Calculated properties

| Crystal | System | Theory | Remark | Result |
|---|---|---|---|---|
| 4-layer GaSe stack in AbbA BccB CbbC AccA stacking order | atomic planes listed from the bottom, A/B/C for anions and a/b/c for cations | r2SCAN+rVV10 | not checked against measurements | difference in mean electrostatic potential at the atomic sites (layer 2 minus layer 1, counted from the bottom) -11.2 mV; 2D electron density gained by layer 2 from layer 1 beneath it 0.60 ×10¹² cm⁻²; difference in mean electrostatic potential at the atomic sites (layer 3 minus layer 2, counted from the bottom) 0.0 mV; 2D electron density gained by layer 3 from layer 2 beneath it 0.00 ×10¹² cm⁻²; difference in mean electrostatic potential at the atomic sites (layer 4 minus layer 3, counted from the bottom) 11.2 mV; 2D electron density gained by layer 4 from layer 3 beneath it -0.60 ×10¹² cm⁻² |
| a 6-layer stack of WS2 in AbA BcB CaC AbA CaC BcB stacking | sites lettered from the bottom, anions in capitals | LDA | not checked against measurements | difference in mean electrostatic potential at the atomic sites (layer 2 minus layer 1, counted from the bottom) -67.1 mV; difference in mean electrostatic potential at the atomic sites (layer 3 minus layer 2, counted from the bottom) -79.0 mV; difference in mean electrostatic potential at the atomic sites (layer 4 minus layer 3, counted from the bottom) -77.5 mV; difference in mean electrostatic potential at the atomic sites (layer 5 minus layer 4, counted from the bottom) 77.8 mV; difference in mean electrostatic potential at the atomic sites (layer 6 minus layer 5, counted from the bottom) 67.1 mV |